Zn5STe4 (100) surface [Imm2], film thickness 6.3 Å
functional: vdW-DF2
remark: doubtful: it includes the strain energy of another functional's geometry
specific surface energy: 0.29 J m⁻²